First-principles data

## c-elemental silicon, substitutional C complexed with substitutional Pt, charge -1, spin 1/2, about Cs symmetry, nucleus: Si with 4 Si at 2.35 to 2.37 Å, 3.8 Å from the atom with the most spin, mean of 2 alike
HSE06 results
remark: the isotropic part lacks core polarization
²⁹Si A-tensor principal component of least magnitude: -34.8 MHz
²⁹Si principal hyperfine coupling constant (intermediate in magnitude): -36.4 MHz
silicon-29 hyperfine interaction along the principal axis of strongest coupling: -46.8 MHz